Calculated properties

rev-vdW-DF2 run on orthorhombic elemental selenium (space group C2221, no. 20), +0.5% uniaxial deformation along [100] finished: longest center-to-vertex distance in the Se coordination polyhedron = 2.518 Å, strain averaged over the two transverse directions = 0.001 %
DFT-HSE06 run on SnGe3Se3Te (space group Amm2), +1% biaxial strain in the (100) plane finished: longest center-to-vertex distance in the Se coordination polyhedron = 3.441 Å, (100) out-of-plane strain = -0.493 %
HSE06+D3 run on monoclinic HfZr3Se12 (hafnium zirconium selenide) (space group Cm, no. 8), +3% uniaxial deformation along [010] finished: longest center-to-vertex distance in the Se coordination polyhedron = 2.871 Å, strain averaged over the two transverse directions = -0.675 %
DFT-r2SCAN run on monoclinic Mg2Pb5S5Se2 (space group Cm, no. 8), -3% uniaxial deformation along [010] finished: longest center-to-vertex distance in the Se coordination polyhedron = 3.243 Å, strain averaged over the two transverse directions = 0.899 %
HSE06+D3 run on triclinic Hf3PtSe8 (hafnium platinum selenide) (space group P1, no. 1), -2% biaxial strain parallel to (001) finished: longest center-to-vertex distance in the Se coordination polyhedron = 2.714 Å, (001) out-of-plane strain = 1.265 %
r2SCAN+D3(BJ) run on triclinic Sb6SeS5 (space group P1, no. 1), at p = 1 GPa finished: longest center-to-vertex distance in the Se coordination polyhedron = 3.045 Å, relative volume change = -3.767 %
DFT-r2SCAN run on triclinic Hg4Zn4SeSTe6 (space group P1, no. 1), +3.6% biaxial strain parallel to (001) finished: longest center-to-vertex distance in the Se coordination polyhedron = 2.766 Å, (001) out-of-plane strain = -3.126 %
DFT-HSE06 run on orthorhombic MgCu2SiSe4 (space group Pmn21, no. 31), +0.5% uniaxial deformation along [010] finished: longest center-to-vertex distance in the Se coordination polyhedron = 2.612 Å
r2SCAN+rVV10 run on C5RuSe5 (space group C2/c), at 2 GPa finished: longest center-to-vertex distance in the Se coordination polyhedron = 1.689 Å, relative volume change = -13.68 %
DFT-r2SCAN run on monoclinic Ta2Se3 (tantalum selenide) (space group P21/m, no. 11), +0.5% uniaxial deformation along [100] finished: longest center-to-vertex distance in the Se coordination polyhedron = 3.100 Å
r2SCAN+rVV10 run on Hf5PbSe8 (space group C2/m), -1% biaxial strain in the (100) plane finished: longest center-to-vertex distance in the Se coordination polyhedron = 3.111 Å, (100) out-of-plane strain = 0.764 %
r2SCAN+D3(BJ) run on α-Bi2SeO5 (space group Aem2, no. 39), +3% biaxial strain parallel to (010) finished: longest center-to-vertex distance in the Se coordination polyhedron = 1.720 Å, (010) out-of-plane strain = -2.043 %
DFT-HSE06 run on monoclinic Al2Ga2S5Se (space group C2, no. 5), +0.75% biaxial strain parallel to (001) finished: longest center-to-vertex distance in the Se coordination polyhedron = 2.571 Å, (001) out-of-plane strain = -0.457 %
r2SCAN+D3(BJ) run on orthorhombic LuSe5 (lutetium selenide) (space group Cmcm, no. 63), +1.5% biaxial strain parallel to (010) finished: longest center-to-vertex distance in the Se coordination polyhedron = 3.014 Å, (010) out-of-plane strain = -1.034 %
r2SCAN+D3(BJ) run on orthorhombic W3MoSe6Te2 (space group Pmm2, no. 25) finished: longest center-to-vertex distance in the Se coordination polyhedron = 2.543 Å
rVV10 run on monoclinic Pd2TeSeO6 (space group Cm, no. 8), -1% uniaxial deformation along [010] finished: longest center-to-vertex distance in the Se coordination polyhedron = 1.877 Å, strain averaged over the two transverse directions = 0.273 %